Q: What does rev-vdW-DF2 give for BaCdAsF [P4/nmm] (+3% uniaxial strain along [001])?
A: The CBM effective mass is 0.18 m₀.

Q: What does optB88-vdW give for orthorhombic GeO6Pb2 [C222, no. 21]?
A: The CBM effective mass is 0.33 m₀.

Q: What does GGA-PBEsol give for Na4LiH5 [I4/mmm]?
A: The CBM effective mass is 0.55 m₀.

Task: estimate the GGA-PBEsol result for xenotime-type O4PSc (+1% biaxial strain in the (001) plane, other dimensions held) (remark: doubtful).
Answer: CBM effective mass 4.13 m₀

Q: What does LAK give for SrHfS3 [Pm-3m]?
A: The CBM effective mass is 0.29 m₀.

Q: What does RPBE give for orthorhombic AgBiF4 [Cmmm, no. 65]?
A: The CBM effective mass is 0.86 m₀.

Task: estimate the LDA result for MgZnSi2O6 [R3].
Answer: CBM effective mass 0.40 m₀

Q: What does PBE+D3(BJ) give for Mo2SSe2Te [P3m1] (+1.5% biaxial strain in the (0001) plane, other dimensions held)?
A: The CBM effective mass is 0.64 m₀.